First-principles data

crystal  space group  theory  remark  result
Ca1 H5 Sc1  C2/c, #15  r2SCAN  -  mean Bader basin volume (Ca) 13.1 Å³; mean Bader basin volume (Sc) 10.0 Å³; mean Bader basin volume (H) 9.4 Å³
Pt5Zn4Al  P4/mmm  r2SCAN  -  plasma frequency 7.17 eV; rms Fermi velocity 11.8 ×10⁵ m/s; resistivity times mean free path 11.9 ×10⁻¹⁶ Ω m²; lowest plasma frequency 6.45 eV; highest plasma frequency 8.45 eV; resistivity times mean free path along best axis 8.87 ×10⁻¹⁶ Ω m²
Fr3KTe2O8  P-3m1  r2SCAN  -  electron density of states mass 0.51 m_e; effective density of conduction states at 300 K 9.2e+18 per cm³; distance to the next conduction band 0.89 eV; hole mass 7.1 m_e; hole density of states mass 9.0 m_e; effective density of valence states at 300 K 6.8e+20 per cm³
Mg1 Rh1 V1  I4/mmm, #139  r2SCAN  -  absorption of a small sphere in water (400 to 700 nm) 11 μm²/μm³; absorption of a small sphere in water (700 to 1350 nm) 2.9 μm²/μm³
C<sub>13</sub>H<sub>13</sub>ClN<sub>2</sub>O<sub>2</sub>  P2<sub>1</sub>, #4  r2SCAN+rVV10 shifted to the HSE06 gap  -  refractive index at 589 nm (perpendicular to the bc plane) 1.64; refractive index at 589 nm (along b) 1.87; refractive index at 589 nm (along c) 1.96
Y2NbRh5Zn2  P4/mbm  r2SCAN  -  absorption of a small sphere in water (400 to 700 nm) 15 μm²/μm³; absorption of a small sphere in water (700 to 1350 nm) 4.0 μm²/μm³
Ba3 In2 Pt4  C2/m, #12  r2SCAN  -  reflectance (450 nm) 45 %; reflectance (550 nm) 43 %; reflectance (633 nm) 45 %; reflectance (650 nm) 45 %
Ga4 Pt4 Y3  Immm, #71  r2SCAN  -  absorption of a small sphere in water (400 to 700 nm) 18 μm²/μm³; absorption of a small sphere in water (700 to 1350 nm) 5.2 μm²/μm³
K2 O6 Pb1 Rh2  C2/m, #12  r2SCAN  -  field gradient Vzz (Rh) -2.38 ×10²¹ V/m²; field gradient's asymmetry (Rh) 0.02
Ba1 In4 Pd2 Sr1  Amm2, #38  r2SCAN  -  bulk modulus 46 GPa
Cs2CeBi2S6  C2/m  r2SCAN + SOC  -  valence spin splitting 0.00 meV; valence spin splitting coefficient α 0.00 eV Å; conduction spin splitting 0.00 meV; conduction spin splitting coefficient α 0.00 eV Å
Al1 Ir1 La4  F-43m, #216  r2SCAN  -  computed band gap with spin-orbit coupling 0.00 eV
Zr3Au4Sn4  I-42m  r2SCAN  -  energy above hull 0.0 meV/atom; cohesive energy 4.50 eV/atom; density 9.54 g/cm³; formation energy with spin-orbit coupling -0.549 eV/atom
Fe2Ni5Pt2  C2/m  r2SCAN + SOC  -  magnetic anisotropy constant 1.77 MJ/m³; magnetic anisotropy energy 0.17 meV per magnetic atom; magnetic anisotropy field 4.0 T; magnetic hardness parameter 1.33; bound on the energy product 251 kJ/m³; spin magnetisation 1.12 T
C<sub>11</sub>H<sub>10</sub>ClNO<sub>2</sub>S  P-1, #2  r2SCAN+rVV10  -  quadrupole coupling size (S) 43.1 MHz; highest NQR line (S) 23.9 MHz; field gradient Vzz (Cl) 34.7 ×10²¹ V/m²; field gradient's asymmetry (Cl) 0.04; quadrupole coupling size (Cl) 68.6 MHz; highest NQR line (Cl) 34.3 MHz
Ca3 In3 Ir1 Sn2  P-62m, #189  r2SCAN  -  states at the Fermi level per eV per atom of its element (Ca 3d) 0.49; states at the Fermi level per eV per atom of its element (Ir 5d) 0.67; states at the Fermi level per eV per atom of its element (In 5s) 0.081; states at the Fermi level per eV per atom of its element (In 5p) 0.63; states at the Fermi level per eV per atom of its element (Sn 5s) 0.021; states at the Fermi level per eV per atom of its element (Sn 5p) 0.67
Pd2 Zn9 Zr3  Immm, #71  r2SCAN  -  volume 16 Å³/atom
LiNi2AtO6  R3  r2SCAN+U  -  electron density of states mass 0.45 m_e; effective density of conduction states at 300 K 7.6e+18 per cm³; distance to the next conduction band of its spin 3.21 eV; distance to the conduction bottom of the other spin 0.02 eV; hole mass 10 m_e; hole density of states mass 14 m_e
As2 Cd1 Hg4 I4  P2<sub>1</sub>, #4  HSE06  -  computed least direct gap 1.63 eV; computed band gap with spin-orbit coupling 1.48 eV; computed least direct gap with spin-orbit coupling 1.48 eV
Ba1 O1 S1 Sn1  Pbcm, #57  r2SCAN+rVV10 shifted to the HSE06 gap  -  refractive index at long wavelengths 2.27; electronic permittivity 5.15; refractive index at 589 nm 2.41; birefringence at long wavelengths 0.102; birefringence at 589 nm 0.148; Abbe number 11
Al7 Ca3 Cu2  R-3m, #166  r2SCAN  -  bulk modulus 72 GPa
Fe1 Ga1 Nd3 S7  P6<sub>3</sub>, #173  HSE06  4f levels left out  computed band gap 2.5 eV
K3 O6 Pt1 Zn2  C2/m, #12  r2SCAN  -  computed whole band gap of the insulating spin 3.02 eV
OsB2  P63/mmc  r2SCAN  -  plasma frequency 3.83 eV; rms Fermi velocity 4.01 ×10⁵ m/s; resistivity times mean free path 14.8 ×10⁻¹⁶ Ω m²; lowest plasma frequency 3.13 eV; highest plasma frequency 4.95 eV; resistivity times mean free path along best axis 9.85 ×10⁻¹⁶ Ω m²
Ge1 Pd1 Tm1  Imm2, #44  r2SCAN  -  states at the Fermi level per eV per atom of its element (Tm 5d) 0.39; states at the Fermi level per eV per atom of its element (Pd 4d) 0.20; states at the Fermi level per eV per atom of its element (Ge 4s) 0.015; states at the Fermi level per eV per atom of its element (Ge 4p) 0.36
Ga10 Hf11  I4/mmm, #139  r2SCAN  -  resistivity times mean free path along worst axis 62.1 ×10⁻¹⁶ Ω m²
C<sub>3</sub>H<sub>9</sub>Br<sub>3</sub>P<sub>2</sub>  P2<sub>1</sub>/c, #14  r2SCAN+rVV10  -  energy of formation -0.3 eV/atom
Au1 H3 Rb4  Pmmm, #47  r2SCAN+rVV10 shifted to the HSE06 gap  -  onset of direct absorption at 1 per μm 3.02 eV; computed onset above band gap 0.26 eV; onset of direct absorption at 10 per μm 3.45 eV; direct absorption at 589 nm 0.00 per μm; efficiency of an ideal solar cell 0.5 μm thick by direct absorption 5.2 %
C2 Ce2 W1  P4<sub>2</sub>/mnm, #136  r2SCAN  -  plasma frequency 1.15 eV; rms Fermi velocity 0.95 ×10⁵ m/s; resistivity times mean free path 38.5 ×10⁻¹⁶ Ω m²; lowest plasma frequency 0.62 eV; highest plasma frequency 1.34 eV; resistivity times mean free path along best axis 28.9 ×10⁻¹⁶ Ω m²
Cl8 Ga2 Pt1  C2/m, #12  r2SCAN+rVV10 shifted to the HSE06 gap  -  refractive index at 589 nm (at 31° from c) 1.77; refractive index at 589 nm (along b) 1.81; refractive index at 589 nm (at 36° from a) 1.94
Fe1 Pd2 Te2  Ibam, #72  r2SCAN  -  resistivity times mean free path along worst axis 158 ×10⁻¹⁶ Ω m²; spin polarisation of current 47 %
As8 Au1 Ni3  R-3, #148  r2SCAN  metallic, and in good metals electrons carry most of the heat  bulk over shear modulus 1.64; longitudinal sound speed 5.22 km/s; transverse sound speed 3.03 km/s; mean sound speed 3.36 km/s; Debye temperature 391 K; minimum lattice thermal conductivity 0.96 W/(m K)